Simulation summary

1. amorphous In-Ga-Zn oxide (In:Ga:Zn = 4:2:3), In atom (bonded to 6 O at 2.11 to 2.41 Å), defect-free, quenched sample 6: r2SCAN with semicore states (remark: such values missed their lab check, which had only other elements; a learned potential made the glass) quadrupole coupling constant C_Q of ¹¹⁵In 239 MHz